Computed values

formula, symmetry, theory, bulk modulus K [GPa]
LaO₃, "Cmcm, #63", DFT-PBEsol, 108